DFT (PBE) run on MoW2O9 (space group Cmmm, #65), +2% (010) biaxial strain finished: average in-plane stress (tensile positive) = 8.451 GPa
DFT (r2SCAN) run on Cu3Ba2LuO6 (space group P4/mmm, #123), -2.4% (001) biaxial strain, out-of-plane dimension fixed finished: average in-plane stress (tensile positive) = -9.702 GPa
DFT (r2SCAN) run on MoWO6 (space group Imma, #74), +3% (001) biaxial strain finished: average in-plane stress (tensile positive) = 12.80 GPa
DFT (PBE) run on Hg2ZnTe3 (space group C2), -1% biaxial strain in the (100) plane finished: average in-plane stress (tensile positive) = -0.360 GPa
DFT (PBE) run on SnTiBa2O6 (space group P4/mmm, #123), -3% (001) biaxial strain finished: average in-plane stress (tensile positive) = -10.32 GPa
DFT (PBEsol) run on LaScIn6 (space group P4/mmm), +2.4% biaxial strain in the (001) plane finished: average in-plane stress (tensile positive) = 2.490 GPa
DFT (PBEsol) run on Si2N2O (space group Cmc21), +2.4% biaxial strain in the (001) plane, other dimensions held finished: average in-plane stress (tensile positive) = 8.973 GPa
DFT (PBEsol) run on cubic strontium titanate (space group Pm-3m, #221), +3% (001) biaxial strain finished: average in-plane stress (tensile positive) = 10.02 GPa
DFT (PBEsol) run on InScN2 (space group R-3m, #166), +3% (11-20) biaxial strain finished: average in-plane stress (tensile positive) = 11.24 GPa
PBE+D3(BJ) run on sylvanite (AgAuTe4), -3% (100) biaxial strain finished: average in-plane stress (tensile positive) = -2.149 GPa
DFT (PBE) run on Mg5In (space group P-62m), +1.6% biaxial strain in the (0001) plane finished: average in-plane stress (tensile positive) = 1.006 GPa
DFT (PBE) run on Al3NSb2 (space group P3m1, #156), -3.6% (0001) biaxial strain finished: average in-plane stress (tensile positive) = -2.485 GPa
PET-OMat-S (machine-learned potential) run on yttrium chromite (space group R-3c, #167), -1.5% (0001) biaxial strain (remark: doubtful: the cells may differ in a second way, such as a distortion that only some of them made, so their differences needn't come from the stated change) finished: average in-plane stress (tensile positive) = -6.196 GPa
DFT (r2SCAN) run on Ir2ThSi2 (space group P4/nmm, #129), -1.5% (001) biaxial strain finished: average in-plane stress (tensile positive) = -4.684 GPa
DFT (PBEsol) run on V2BiYO8 (space group I-4m2, #119), +3% (110) biaxial strain, out-of-plane dimension fixed finished: average in-plane stress (tensile positive) = 8.133 GPa
DFT (PBEsol) run on β-germanium nitride, +2.4% (0001) biaxial strain finished: average in-plane stress (tensile positive) = 9.338 GPa